GGA-PBE predicts that the mercury manganese telluride HgMnTe₂ (space group Cm, no. 8) has a total magnetic moment per atom of 0.00 μB per atom. GGA-PBE gives cubic ZrBaO₃ (at 6 GPa) (remark: doubtful) a directionally averaged hole effective mass (harmonic mean) of 1.186 m₀. GW (G₀W₀@PBE) gives HfSiO₄ (space group Cmmm, no. 65) a computed VBM–CBM gap of 3.75 eV. As measured, HfSiO4 (amorphous) has a band gap of 6.0 eV. B3PW91 predicts that 1T-SnSSe has a computed E_g (direct) of 2.276 eV. r2SCAN meta-GGA gives AgCu3Ni2Sn2 (space group Pmm2) (-0.75% uniaxial strain along [100]) a computed VBM–CBM gap of 0.00 eV. DFT-LDA predicts that ordered TiGe₀.₂₅Si₁.₇₅ (space group C2, no. 5) (+3% uniaxial strain along [001]) has a computed VBM–CBM gap of 0.00 eV. GGA-PBEsol predicts that CdKI₂Br (space group P4/mmm, no. 123) has a lattice constant a of 5.871 angstrom, a lattice parameter c of 5.418 angstrom, a mass density of 4.315 g/cc and a nearest-neighbor distance averaged over all atoms of 3.057 angstrom. EAM (force field) gives L11 PtPd (+4.5% shear strain between [11-20] and [0001]) a strain energy E_s of 5.153 meV/atom and a shear stress σ_s of 2.451 GPa. GGA-PBEsol predicts that ordered Cd₀.₅Zn₀.₅Se (space group P3m1, no. 156) has a directionally averaged hole effective mass (harmonic mean) of 0.196 m₀. r2SCAN meta-GGA predicts that the magnesium cadmium zinc oxide MgCdZnO₃ (space group P3m1, no. 156) (+0.5% biaxial strain in the (0001) plane) has an atomic volume of 13.3 Å³/atom. r2SCAN meta-GGA predicts that TiSiO₄ (space group F4̄3m, no. 216) has a lowest Γ-point phonon frequency excluding acoustic modes (imaginary reported as negative) of -37.72 cm^-1. GGA-PBEsol gives PbZnSeTe (space group R3m) (remark: without LO-TO splitting) an ω_max(Γ) of 148 cm^-1. DFT-LDA gives GeBi₃InSe₇ (space group P3m1, no. 156) a directionally averaged hole effective mass (harmonic mean) of 0.481 m₀. GGA-PBE gives the bismuth chromium oxide BiCrO₃ (space group P4mm, no. 99) (at 6 GPa) (remark: doubtful) a density of states N(E) averaged over approximately E_F ± 0.2 eV of 0.069 states/eV per atom and a spin polarization near E_F of 80.67 %. GGA-PBE gives SnSi7Ge8 (space group Pm) (remark: doubtful) an electron band mass of 0.25 m₀. optB88-vdW gives ordered InP₀.₂₅As₀.₇₅ (space group R3m, no. 160) (remark: doubtful: it includes the strain energy of another functional's geometry) a ΔE_f of -0.21 eV per atom.